Computed values

According to r²SCAN+rVV10, CuO2Pt in Pmna, No. 53 has a cell volume per atom of 11.7 Å³ per atom.
At the PBEsol level, H6MgZr2 in P-3m1, No. 164 shows an enthalpy of formation of -0.52 eV atom⁻¹.
According to r2SCAN, Ba2BiO6Y in R-3, No. 148 has an enthalpy of formation of -2.67 eV atom⁻¹.
Experiment gives CZr (Fm-3m) a density of 6730 kg/m³ and a cohesive energy of 1530 kJ/mol (B1). According to r2SCAN, rock salt CZr in Fm-3m, No. 225 has a crystallographic density Dx of 6.56 g/cm3, an E_compound − E_competing phases of -65 meV per atom, a cohesive energy of the solid of 7.65 eV atom⁻¹ and a N(EF) of 0.13 per eV per atom.
According to HSE06, Mg4NaO12V3 in I-42d, No. 122 has a computed smallest direct band-gap energy Eg,dir of 5.03 eV.
According to Boltzmann equation in r²SCAN, with Au's mass set to 63.5, AuO2Sc in R-3m, No. 166 (temperature: 300, mass of: Au, mass: 63.5) has an average lattice thermal conductivity at 300 K (BTE, r2SCAN) with the atomic mass of one element changed of 20.79 W/m·K, a phonon thermal conductivity κph in the highest-κ direction at 300 K, from the Boltzmann equation with r2SCAN and a modified mass for one element of 29.65 W/m·K, a lowest directional κL at 300 K (r2SCAN, phonon BTE, mass of one element altered) of 16.37 W/m·K, a ratio of maximum to minimum directional lattice thermal conductivity at 300 K from the Boltzmann transport equation with r2SCAN and an altered atomic mass for one element of 1.81, a direction-averaged κL at 300 K without isotope scattering (r2SCAN phonon BTE, modified atomic mass for one element) of 20.80 W/m·K and an average frequency-normalised phonon broadening at 300 K from Boltzmann transport in r2SCAN with a modified mass for one element of 1.51 %.
At the r²SCAN+rVV10 level, PbSn2GeTe4 in Pm shows a κL along a at 300 K (BTE, r2SCAN) of 0.39 W/m·K, a lattice thermal cond. κ_latt ∥ b (T = 300 K, r2SCAN, Boltzmann eq.) of 1.61 W/m·K, a c-axis phonon thermal conductivity κph at T = 300 K (Boltzmann transport equation, r²SCAN meta-GGA) of 1.04 W/m·K, a phonon mean free path at which the normalized cumulative κL reaches 0.5 (BTE with r2SCAN, T = 300 K) of 7.8 nm, an average LTC at 300 K excluding isotope scattering, from r2SCAN Boltzmann transport calculations of 1.03 W/m·K and a proportion of heat-carrying phonon scattering due to four-phonon interactions in an r2SCAN BTE calculation at 300 K of 17.4 %.
At the r2SCAN level, a (114)-oriented Nb3W surface in Cmme, No. 67 shows an electron work function of 4.58 eV.
At the r²SCAN+U level, Mo2Nb2O11 in P-1, No. 2 shows a net magnetic moment μ of 0.00 μ_B/atom.
At the r²SCAN+U, with HSE06's ε∞ level, O6SrW2 in C2/m, No. 12 shows an εs of 13.5.
At the r²SCAN+U level, FeO2Zn in P-4m2, No. 115 shows a largest site-resolved magnetic moment of 3.30 μ_B, a saturation magnetic polarisation Js of 0.00 T and a min(E_non-FM) − EFM of -96 meV per magnetic atom.
According to r²SCAN+U, Bi2MnO6Ti in R3, No. 146 has a largest site-resolved magnetic moment of 4.13 μ_B, a saturation magnetic polarisation Js of 0.00 T and a min(E_non-FM) − EFM of -1 meV per magnetic atom.
According to HSEsol, Cd3ZnSe4 in P-43m has a computed smallest direct band-gap energy Eg,dir of 1.59 eV, a computed band gap including spin-orbit coupling of 1.45 eV, a crystallographic density Dx of 5.64 g/cm3 and an E_compound − E_competing phases of 8 meV per atom.
According to anisotropic Eliashberg theory in r²SCAN, Li5N4Rh in P4/m, No. 83 (spin-orbit: if heavy) has an anisotropic Eliashberg Tc (r2SCAN, with any spin-orbit correction) of 3.5 K.
According to r²SCAN with the coupling to phonons, AgAlGa in F-43m, No. 216 (spin-orbit: if heavy) has a Sommerfeld coefficient γ (r2SCAN, SOC-corrected where applicable) of 3.75 mJ/(mol K²).
According to HSE06 with independent particles, at long wavelengths, AsMo3Sb4Te2 in I4/mmm, No. 139 (wavelength: 2000) has a long-wavelength refractive index (HSE06-IPA) of 4.37 and a zero-frequency IPA birefringence from the HSE06 band structure of 0.015.
At the HSE06 level, As2Si5 in Cmcm, No. 63 shows a computed energy band gap of 0.90 eV.
At the r2SCAN level, a (21-31)-oriented Ag3Au3Ge4P12Si6 surface in R3m, No. 160 (remark: may be polar) shows a surface formation energy of 0.97 J/m^2.
According to PBEsol, LaPt2Sr7 in C2, No. 5 (compare: mixture) has a V0 (PBEsol) of 42.54 Å³ per atom and a PBEsol formation energy of -0.397 eV atom⁻¹.
At the r²SCAN+rVV10 level, the (11-2) surface of TlI2 in P21/c shows a surface formation energy of 0.20 J/m^2.
At the r²SCAN+rVV10 level, BiNaSeTe in R3m, No. 160 (temperature: 300) shows a largest eigenvalue of κ_lat (r2SCAN, phonon BTE, T = 300 K) of 1.55 W/m·K, an average LTC at 300 K excluding isotope scattering, from r2SCAN Boltzmann transport calculations of 1.33 W/m·K, a proportion of heat-carrying phonon scattering due to four-phonon interactions in an r2SCAN BTE calculation at 300 K of 10.6 %, a phonon mean free path at which the normalized cumulative κL reaches 0.5 (BTE with r2SCAN, T = 300 K) of 9.6 nm, a κL along a at 300 K (BTE, r2SCAN) of 1.55 W/m·K and a lattice thermal cond. κ_latt ∥ b (T = 300 K, r2SCAN, Boltzmann eq.) of 1.55 W/m·K.
At the r2SCAN level, CeInNSe2 in R-3m, No. 166 shows a cell volume per atom of 22.7 Å³ per atom.
At the r²SCANh level, HI2K in C2/m, No. 12 shows an ion-clamped dielectric constant of 2.94, a frequency of the lowest Γ-point optical mode of 36 cm-1 and a maximum zone-center phonon frequency with LO-TO splitting of 1236 cm-1.
According to r2SCAN, a (10-14)-oriented BErO3 surface in R-3c, No. 167 (remark: 4f levels left out) has a VBM depth below vacuum of 6.37 eV.
At the HSE06 level, Rh2Se4Zn in Fd-3m, No. 227 shows a computed smallest direct band-gap energy Eg,dir of 1.53 eV.
According to r2SCAN, Cu3Si2 in R-3c, No. 167 has a cell volume per atom of 13.6 Å³ per atom.
According to r²SCAN+rVV10, Rb2Te2 in Pbam, No. 55 has an enthalpy of formation of -1.01 eV atom⁻¹.
At the r2SCAN level, the (103) surface of CsGaSb4 in Pnma shows a surface formation energy of 0.44 J/m^2.
At the r2SCAN level, the (3-1-21) surface of SnO in R-3 shows a surface formation energy of 0.32 J/m^2.
At the r2SCAN level, GeLiZn2 in F-43m, No. 216 shows a cell volume per atom of 15.1 Å³ per atom.
At the r²SCAN+rVV10 level, LuYGeAs in R3m shows a modulus of rigidity of 34 GPa and a Young's modulus E of 89 GPa.
According to r2SCAN, Ba5FGe4H5Pd2Rh2 in I-4m2, No. 119 has a crystallographic density Dx of 5.91 g/cm3, an E_compound − E_competing phases of 46 meV per atom, a cohesive energy of the solid of 3.98 eV atom⁻¹ and a N(EF) of 0.35 per eV per atom.